DFT results

- Ag3 Al4 Ir6 Rh3 in Cm, monoclinic, pressurized to 4 GPa: r2SCAN average volume per atom 14.3 Å^3/atom